{"formula": "SrLa5Au6", "sg": "Cmmm", "xc": "GGA-PBEsol", "θD^el [K]": 157.8}
{"formula": "YLa₃O₆", "sg": "Cm, monoclinic", "xc": "GGA-PBEsol", "bulk elastic modulus [GPa]": 125}
{"formula": "CdI2-type SiS₂", "case": "In_Si defect, site fraction 1/9", "xc": "r2SCAN+D3(BJ)", "a-axis length [Å]": 3.314, "unit-cell parameter c [Å]": 5.909, "average bond length at the dopant site (6 nearest neighbors) [Å]": 2.522, "change in average atomic volume [%]": 3.498}
{"formula": "AlLiSi₂O₆", "sg": "C222, orthorhombic", "case": "Hg_Al defect, site fraction 1/4", "xc": "LAK", "remark": "doubtful: it includes the strain energy of another functional's geometry", "substitutional energy [eV]": 10.32}
{"formula": "AlCuAuMn", "sg": "F4̄3m, cubic", "case": "(110) face, 8.6 Å slab", "xc": "GGA-PBEsol", "DOS near EF (about ±0.2 eV) [states/eV per atom]": 0.469, "largest local magnetic moment (spin contribution) [Bohr magnetons]": 3.937}
{"formula": "PbMnSc", "sg": "P6̄2m, hexagonal", "xc": "N12", "magnetic moment [μB/atom]": 0.77}
{"formula": "Pd2NiZn", "sg": "P4/mmm", "case": "Cd substituting for Zn, 1 in 8", "xc": "GGA-PBEsol", "DOS near EF (about ±0.4 eV) [states/eV per atom]": 1.020, "electron spin polarization in an energy window around EF [%]": -22.34, "net μ_spin per cell [Bohr magnetons]": 2.393, "largest local magnetic moment (spin contribution) [Bohr magnetons]": 0.282}
{"formula": "IrB₂", "sg": "Pmmn, orthorhombic", "case": "(001) face, 8.0 Å slab", "xc": "HSE06 hybrid DFT", "electron work function [eV]": 4.29}
{"formula": "In₄B₄P₂Sb₅As", "sg": "Fmm2, orthorhombic", "xc": "PET-OMAD-S (machine-learned potential)", "aggregate compressional wave velocity VP [km s⁻¹]": 4.447, "isotropic aggregate VS [km s⁻¹]": 2.319, "θD^el [K]": 273.3}
{"formula": "cubic double perovskite TaGaSr₂O₆", "case": "P_O defect, site fraction 1/18", "xc": "r2SCAN meta-GGA", "net μ_spin per cell [Bohr magnetons]": 1, "largest local magnetic moment (spin contribution) [Bohr magnetons]": 0.438}
{"formula": "Ni₃Co₅", "sg": "Cmmm, orthorhombic", "xc": "GGA-PBEsol", "DOS near EF (about ±0.4 eV) [states/eV per atom]": 1.117, "electron spin polarization in an energy window around EF [%]": -65.99, "largest local magnetic moment (spin contribution) [Bohr magnetons]": 1.665}
{"formula": "Fe₂Te", "sg": "P3̄m1, trigonal", "case": "2D slab, 2-layer slab", "xc": "r2SCAN+SOC", "DOS near EF (about ±0.2 eV) [states/eV per atom]": 0.609, "largest local magnetic moment (spin contribution) [Bohr magnetons]": 2.754, "maximum absolute local orbital moment [Bohr magnetons]": 0.066}